First-principles data

According to r2SCAN, the recoil ejection of MoCl2 from the surface of monolayer of MoS2 with S replaced by Cl at 2.9 per nm² (outward-normal kick to the whole MoCl2 group incl. shared ligands, 4 Mo-S and 4 Cl-Mo bonds to the surface, Mo 1.90 Å below the highest atom, 1.40 nm² cell, 0 K) has a mean Bader charge on the bonded S neighbors before the kick of -0.57 e.